Computed values

| formula | symmetry | method | density of states within about 0.4 eV of the Fermi energy [states/eV per atom] |
|---|---|---|---|
| ordered Hf₀.₈₇₅Ti₀.₁₂₅C | P4/mmm, tetragonal | AM05 | 0.150 |